hybrid DFT (HSE06) run on α-quartz SiO₂, Hf_Si-Hᵢ pair, charge 0, spin 1/2, about C1 symmetry, nucleus: O with 1 Si at 1.60 Å and 1 Hf at 1.92 Å, 2.3 Å from the atom with the most spin (remark: this charge is never the stable one) finished: net p spin on the atom (in its PAW sphere) = 0.031 electrons
hybrid DFT (HSE06) run on monoclinic HfO2 (P21/c), N on O's site next to Si on Hf's site, charge +2, spin 1/2, on the O site with 3 Hf at a mean 2.08 Å, about C1 symmetry, nucleus: O with 1 Si at 1.71 Å and 2 Hf at 2.15 to 2.19 Å, 2.38 Å from the atom with the most spin finished: net p spin on the atom (in its PAW sphere) = 0.031 electrons
hybrid DFT (HSE06) run on alpha-Al₂O₃ (R3̄c, #167), Hᵢ-Oᵢ pair, charge 0, spin 1/2, about C1 symmetry, nucleus: O with 4 Al at 1.83 to 2.04 Å, 3.81 Å from the atom with the most spin (remark: this charge is never the stable one) finished: net p spin on the atom (in its PAW sphere) = 0.019 electrons